crystal, symmetry, system, method, remark, result
CsNbO₃ (cesium metaniobate), R3m, -, r²SCAN0, -, calculated band gap 5.79 eV
GeTe₂ (germanium ditelluride), I4/mcm, -, AM05, -, volume 27.6 Å³/atom
NbW, Cmmm, at 7.5 GPa, PBEsol, -, electron-phonon coupling constant λ 0.261; electrons' mean free path at 300 K 17.73 nm
CsAgCdO2, C2/m, -, N12, doubtful: the gap is so narrow that the bands may be inverted, mean electron mass 0.29 m_e
TiIn, P4/mmm, in the unit cell of TiAl, HSE06, -, calculated band gap 0.00 eV
Hf₄N, Pm3̄m, uniaxial strain ∥ [001]: -0.75%, HSE06, -, volume 18.3 Å³/atom
LiTaIrAl, F-43m, +1.5% biaxial strain in the (001) plane, r2SCAN, -, "energy relative to the unstrained cell 5.566 meV/atom; mean in-plane stress, positive in tension 4.101 GPa"
Hf2TiSe4Te2, P3m1, -, LDA, doubtful: it includes the strain energy of another functional's geometry, energy of formation -1.08 eV/atom